tetragonal ordered ZrSi0.5Ge0.5O4 in No. 82
functional: DFT (LDA)
remark: doubtful: it includes the strain energy of another functional's geometry
energy of mixing from ZrGeO4 and ZrSiO4 in the I41/a structure: 5.154 meV/atom